Simulation summary

## La$_5$Au$_3$Al$_{17}$ (No. 107)
r2SCAN results
bandwidth of hyperbolic dispersion: 0.00 eV
mean imaginary part of the interband dielectric function from 800 to 2500 nm: 51